{"compound": "wurtzite AlN", "system": "Zn–vacancy complex (Zn_{Al}–V_{N}), net spin 1 μB at charge -1 and 0 μB at charge -2", "method": "DD-r²SCAN", "total mass-weighted distortion ΔQ (-1/-2) [amu^½ Å]": 1.73, "largest atomic displacement between the -1 and -2 charge states [Å]": 0.14}
{"compound": "diamond cubic Si", "system": "Au–Ga complex (Au_{Si}–Ga_{Si}), net spin 1 μB at charge -1 and 0 μB at charge -2", "method": "HISS", "total mass-weighted distortion ΔQ (-1/-2) [amu^½ Å]": 2.31, "largest atomic displacement between the -1 and -2 charge states [Å]": 0.11}